DFT results

LiNdTiO4 (space group P4/nmm) by r2SCAN shifted to the HSE06 gap → long-wavelength refractive index 2.05, electronic part of the relative permittivity (εel) 4.20, refractive index at a wavelength of 589 nm 2.10, static electronic birefringence 0.032, birefringence at 589 nm 0.026, Abbe no. 31
indium(III) formate (space group P63, #173) by r2SCAN+rVV10 shifted to the HSE06 gap → long-wavelength refractive index 1.58, electronic part of the relative permittivity (εel) 2.50, refractive index at a wavelength of 589 nm 1.60, static electronic birefringence 0.047, birefringence at 589 nm 0.048, Abbe no. 52
TiYRbS4 (space group P21/m, #11) by r2SCAN+rVV10 shifted to the HSE06 gap → long-wavelength refractive index 2.27, electronic part of the relative permittivity (εel) 5.17, refractive index at a wavelength of 589 nm 2.43, static electronic birefringence 0.124, birefringence at 589 nm 0.165, Abbe no. 10
Tm2Te4SO14 (space group P-1) by r2SCAN shifted to the HSE06 gap → long-wavelength refractive index 1.97, electronic part of the relative permittivity (εel) 3.88, refractive index at a wavelength of 589 nm 2.01, static electronic birefringence 0.107, birefringence at 589 nm 0.118, Abbe no. 32
potassium tetraperoxovanadate(V) (space group I-42m, #121) by r2SCAN shifted to the HSE06 gap → long-wavelength refractive index 1.75, electronic part of the relative permittivity (εel) 3.08, refractive index at a wavelength of 589 nm 1.79, static electronic birefringence 0.042, birefringence at 589 nm 0.034, Abbe no. 25
Bi2MgSnO6 (space group R3) by r2SCAN shifted to the HSE06 gap → long-wavelength refractive index 2.22, electronic part of the relative permittivity (εel) 4.95, refractive index at a wavelength of 589 nm 2.30, static electronic birefringence 0.040, birefringence at 589 nm 0.052, Abbe no. 22
Rb5NdO4 (space group Pmmn) by r2SCAN+rVV10 shifted to the HSE06 gap → long-wavelength refractive index 1.72, electronic part of the relative permittivity (εel) 2.94, refractive index at a wavelength of 589 nm 1.76, static electronic birefringence 0.025, birefringence at 589 nm 0.029, Abbe no. 24
Rb3KF6 (space group C2/m) by r2SCAN shifted to the HSE06 gap → long-wavelength refractive index 1.43, electronic part of the relative permittivity (εel) 2.05, refractive index at a wavelength of 589 nm 1.46, static electronic birefringence 0.236, birefringence at 589 nm 0.283, Abbe no. 21
Tb-AV-22 (K3TbSi3O10H2) by r2SCAN shifted to the HSE06 gap → long-wavelength refractive index 1.58, electronic part of the relative permittivity (εel) 2.49, refractive index at a wavelength of 589 nm 1.59, static electronic birefringence 0.019, birefringence at 589 nm 0.020, Abbe no. 69
ScNiF5 (space group C2/c, #15) by r2SCAN+U shifted to the HSE06 gap → long-wavelength refractive index 1.53, electronic part of the relative permittivity (εel) 2.33, refractive index at a wavelength of 589 nm 1.54, static electronic birefringence 0.053, birefringence at 589 nm 0.056, Abbe no. 63
C6H14ClEuN10O7 (space group P-1, #2) by r2SCAN+rVV10 shifted to the HSE06 gap → long-wavelength refractive index 1.69, electronic part of the relative permittivity (εel) 2.86, refractive index at a wavelength of 589 nm 1.99, static electronic birefringence 0.155, birefringence at 589 nm 0.439, E_onset (direct absorption, α = 1/μm) 2.19 eV
C16H32CoN6O14 (space group P-1, #2) by r2SCAN+rVV10 shifted to the HSE06 gap → long-wavelength refractive index 1.63, electronic part of the relative permittivity (εel) 2.66, refractive index at a wavelength of 589 nm 1.65, static electronic birefringence 0.223, birefringence at 589 nm 0.244, Abbe no. 39
type-II clathrate germanium by r2SCAN shifted to the HSE06 gap → long-wavelength refractive index 3.34, electronic part of the relative permittivity (εel) 11.1, refractive index at a wavelength of 589 nm 4.16, E_onset (direct absorption, α = 1/μm) 1.75 eV, computed absorption onset energy minus bandgap 0.33 eV, E_onset (direct absorption, α = 10/μm) 2.30 eV; vs lab value: Ge (amorphous): refractive index 4 (long-wavelength limit); Ge (cubic, Fd-3m): electronic permittivity 16
C19H13N (space group C2/c, #15) by r2SCAN+rVV10 shifted to the HSE06 gap → long-wavelength refractive index 1.99, electronic part of the relative permittivity (εel) 3.98, refractive index at a wavelength of 589 nm 2.15, static electronic birefringence 0.571, birefringence at 589 nm 0.733, E_onset (direct absorption, α = 1/μm) 2.63 eV
VCaTlCl6 (space group P312, #149) by r2SCAN+U+rVV10 shifted to the HSE06 gap → long-wavelength refractive index 1.80, electronic part of the relative permittivity (εel) 3.23, refractive index at a wavelength of 589 nm 1.85, static electronic birefringence 0.000, birefringence at 589 nm 0.001, E_onset (direct absorption, α = 1/μm) 2.90 eV
Ge3O4 (space group P42/mbc, #135) by r2SCAN shifted to the HSE06 gap → long-wavelength refractive index 2.14, electronic part of the relative permittivity (εel) 4.58, refractive index at a wavelength of 589 nm 2.23, static electronic birefringence 0.053, birefringence at 589 nm 0.065, Abbe no. 17
Zr2Se3S3 (space group Pm, #6) by r2SCAN+rVV10 shifted to the HSE06 gap → long-wavelength refractive index 2.90, electronic part of the relative permittivity (εel) 8.40, refractive index at a wavelength of 589 nm 3.22, static electronic birefringence 0.315, birefringence at 589 nm 0.463, E_onset (direct absorption, α = 1/μm) 1.77 eV
AlBiO3 (space group R3m, #160) by r2SCAN shifted to the HSE06 gap with spin–orbit coupling → long-wavelength refractive index 2.26, electronic part of the relative permittivity (εel) 5.11, refractive index at a wavelength of 589 nm 2.36, static electronic birefringence 0.069, birefringence at 589 nm 0.097, Abbe no. 18
B-tantalum(V) oxide (space group C2/c, #15) by r2SCAN shifted to the HSE06 gap → long-wavelength refractive index 2.18, electronic part of the relative permittivity (εel) 4.75, refractive index at a wavelength of 589 nm 2.24, static electronic birefringence 0.132, birefringence at 589 nm 0.152, Abbe no. 28; vs lab value: Ta2O5 (phase not stated): refractive index 2.28 (at 400 nm), electronic permittivity 4.84 (from refractive index squared)
InK2CsBr4 (space group P2/m, #10) by r2SCAN+rVV10 shifted to the HSE06 gap → long-wavelength refractive index 1.79, electronic part of the relative permittivity (εel) 3.19, refractive index at a wavelength of 589 nm 1.84, static electronic birefringence 0.018, birefringence at 589 nm 0.018, Abbe no. 19
CsCoCl3·2H2O (space group Pcca, #54) by r2SCAN+U shifted to the HSE06 gap → long-wavelength refractive index 1.66, electronic part of the relative permittivity (εel) 2.74, refractive index at a wavelength of 589 nm 1.68, static electronic birefringence 0.063, birefringence at 589 nm 0.067, Abbe no. 48
Na3YIn2O6 (space group C2/m) by r2SCAN shifted to the HSE06 gap → long-wavelength refractive index 1.84, electronic part of the relative permittivity (εel) 3.39, refractive index at a wavelength of 589 nm 1.88, static electronic birefringence 0.073, birefringence at 589 nm 0.080, Abbe no. 32
sodium vanadium oxyphosphate (space group P21/c, #14) by r2SCAN+U shifted to the HSE06 gap → long-wavelength refractive index 1.87, electronic part of the relative permittivity (εel) 3.48, refractive index at a wavelength of 589 nm 1.91, static electronic birefringence 0.264, birefringence at 589 nm 0.296, Abbe no. 25
CsSr2Nb3O10 (space group P4/mmm) by r2SCAN shifted to the HSE06 gap → long-wavelength refractive index 2.04, electronic part of the relative permittivity (εel) 4.15, refractive index at a wavelength of 589 nm 2.09, static electronic birefringence 0.044, birefringence at 589 nm 0.038, Abbe no. 26
Er2CuB4O10 (space group P21/c) by r2SCAN shifted to the HSE06 gap → long-wavelength refractive index 1.79, electronic part of the relative permittivity (εel) 3.22, refractive index at a wavelength of 589 nm 1.81, static electronic birefringence 0.054, birefringence at 589 nm 0.060, Abbe no. 61
CaCuP4O12 (space group C2/c) by r2SCAN shifted to the HSE06 gap → long-wavelength refractive index 1.58, electronic part of the relative permittivity (εel) 2.48, refractive index at a wavelength of 589 nm 1.59, static electronic birefringence 0.053, birefringence at 589 nm 0.060, Abbe no. 61
ZnCaSi3O8 (space group P-1, #2) by r2SCAN shifted to the HSE06 gap → long-wavelength refractive index 1.59, electronic part of the relative permittivity (εel) 2.53, refractive index at a wavelength of 589 nm 1.60, static electronic birefringence 0.024, birefringence at 589 nm 0.025, Abbe no. 71
ULiI4Cl2 (space group C2, #5) by r2SCAN+rVV10 shifted to the HSE06 gap → long-wavelength refractive index 2.21, electronic part of the relative permittivity (εel) 4.87, refractive index at a wavelength of 589 nm 2.63, static electronic birefringence 0.312, birefringence at 589 nm 0.760, E_onset (direct absorption, α = 1/μm) 1.75 eV
BiEu2CaNa3Sb2 (space group Amm2, #38) by r2SCAN+rVV10 shifted to the HSE06 gap → long-wavelength refractive index 3.00, electronic part of the relative permittivity (εel) 8.98, refractive index at a wavelength of 589 nm 3.11, static electronic birefringence 0.263, birefringence at 589 nm 0.298, E_onset (direct absorption, α = 1/μm) 1.14 eV
SnSr4I4 (space group C2/m, #12) by r2SCAN+rVV10 shifted to the HSE06 gap → long-wavelength refractive index 2.47, electronic part of the relative permittivity (εel) 6.12, refractive index at a wavelength of 589 nm 2.83, static electronic birefringence 0.187, birefringence at 589 nm 0.520, E_onset (direct absorption, α = 1/μm) 0.82 eV
Y2Tl2Te3S (space group P3m1, #156) by r2SCAN+rVV10 shifted to the HSE06 gap → long-wavelength refractive index 2.90, electronic part of the relative permittivity (εel) 8.39, refractive index at a wavelength of 589 nm 3.28, static electronic birefringence 0.118, birefringence at 589 nm 0.126, E_onset (direct absorption, α = 1/μm) 2.69 eV
Th5La2O13 (space group R3m, #160) by r2SCAN shifted to the HSE06 gap → long-wavelength refractive index 2.03, electronic part of the relative permittivity (εel) 4.12, refractive index at a wavelength of 589 nm 2.07, static electronic birefringence 0.007, birefringence at 589 nm 0.007, Abbe no. 42